Simulation summary

crystal  symmetry  case  functional  remark  result
strontium yttrium silver sulfide Sr2YAgS4  P2/m, No. 10  -  optB88-vdW  -  mean atomic volume 24.4 Å³/atom
La2C2N4ClF  Pm, No. 6  -  DFT (PBEsol)  -  calculated Eg^dir 3.485 eV
SbSeS  Cm, No. 8  -  rev-vdW-DF2  doubtful  direction-averaged hole mass mh (harmonic mean) 0.377 mₑ
V4PdZn  P4/mmm  -  hybrid DFT (HSE06)  -  calculated bandgap energy 0.00 eV
HfFeIrTl  F-43m  -  hybrid DFT (HSE06)  -  bulk modulus B0 194 GPa
Al4BAs3Sb2  Cm, No. 8  -  DFT (PBEsol)  -  shear modulus (VRH average) 41.07 GPa; Hill Young's modulus EH 103.4 GPa; isotropic Poisson ratio (VRH) 0.259; empirically predicted hardness HV 6.201 GPa; polycrystalline longitudinal elastic wave velocity vl 5.453 km/s
ZnInF6  R-3  -  DFT (PBEsol)  -  lowest zone-centre optic mode frequency (negative when imaginary) 95.02 cm^-1
ordered KAl0.5Ga0.5Te2  I-42m, No. 121  -  BEEF-vdW  -  elastic Debye temperature θD 170.8 K
Nb2V3Fe  R-3m  -1.5% biaxial strain in the (0001) plane  DFT (LDA)  -  mean density of states in a window of roughly ±0.2 eV centred on EF 1.006 states/eV per atom
O1-nickel dioxide  P-3m1, No. 164  -1.6% uniaxial deformation along [1-100]  PBEsol+DMFT  -  maximum long-time d-shell magnetic moment in the paramagnetic phase 0.000 μ_B; max. d-shell μ_inst 1.189 μ_B
CoNi8  I4/mmm  -  DFT (r2SCAN)  -  mean atomic volume 10.5 Å³/atom
Cd2MgSTe2  I-4m2, No. 119  -  DFT (PBEsol)  -  direction-averaged hole mass mh (harmonic mean) 0.273 mₑ; shear modulus (VRH average) 13.50 GPa; Hill Young's modulus EH 36.79 GPa; elastic stiffness constant C11 69.13 GPa; elastic stiffness constant C12 26.84 GPa
Ta4NbW  C2/m  -0.8% biaxial strain in the (010) plane  PET-OMAD-S (machine-learned potential)  -  E(ε) − E(0) 1.222 meV per atom; half-trace of the in-plane stress tensor (compression negative) -1.388 GPa
Sr2Ag  Pnnm  at 2 GPa  DFT (PBEsol)  -  mean atomic volume 37.9 Å³/atom
zirconium cobalt nickel silicide ZrCoNiSi2  I-4m2, No. 119  +2% uniaxial deformation along [001]  OFR2  -  mean atomic volume 13.4 Å³/atom
NiRhCo8  P4/m  -  hybrid DFT (HSE06)  doubtful: the cells may be in different spin or electronic states, so their differences needn't come from the stated change  mean density of states in a window of roughly ±0.4 eV centred on EF 0.314 states/eV per atom; DOS spin polarization near EF -34.45 %; largest on-site spin moment 2.223 μ_B